DFT results

formula; case; theory; nearest-neighbor H-Ni distance (shortest) [Å]; Bader charge of the H solute [e]; normal expansion relative to the clean grain boundary [Å]
H interstitial at the Σ3 (111)[1-10] symmetric tilt grain boundary of CsCl-type NiAl; 3.52 solute atoms per nm²; r2SCAN; 1.59; -0.56; 0.09